{"formula": "WC-type molybdenum monocarbide", "case": "+1% uniaxial strain parallel to [0001]", "xc": "PBE", "mean transverse strain ε_trans [%]": -0.185}
{"formula": "C11b Cr2Al", "sg": "I4/mmm", "case": "-1% uniaxial strain along [110]", "xc": "PBE", "mean transverse strain ε_trans [%]": 0.275}
{"formula": "InGa3N3As", "sg": "P3m1, No. 156", "case": "-1.2% uniaxial strain parallel to [0001]", "xc": "PBEsol", "mean transverse strain ε_trans [%]": 0.352}
{"formula": "tetragonal zirconium oxysulfide", "case": "-1% uniaxial strain parallel to [110]", "xc": "PBEsol", "mean transverse strain ε_trans [%]": 0.259}
{"formula": "intermetallic AuIn", "sg": "P4/mmm, No. 123", "case": "+2% uniaxial strain parallel to [001]", "xc": "PBE", "mean transverse strain ε_trans [%]": -0.573}
{"formula": "Pb2MgSe2Te", "sg": "P-3m1", "case": "+1.6% uniaxial strain along [0001]", "xc": "PBEsol", "mean transverse strain ε_trans [%]": -0.555}
{"formula": "tantalum tungsten selenide (TaWSe4)", "sg": "P-3m1, No. 164", "case": "-1.6% uniaxial strain parallel to [1-100]", "xc": "PBE+D3(BJ)", "mean transverse strain ε_trans [%]": 0.283}
{"formula": "HfSi4C3Ge2", "sg": "I-4m2, No. 119", "case": "-2% uniaxial strain parallel to [001]", "xc": "PBEsol", "mean transverse strain ε_trans [%]": 0.777}